Simulation summary

tetragonal HgPb4SeTe4 [I4mm, tetragonal]
functional: r2SCAN meta-GGA
ΔH_f: -0.41 eV/atom

RhPd8 [I4/mmm]
functional: PET-OMAD-S (machine-learned potential)
B_0: 208 GPa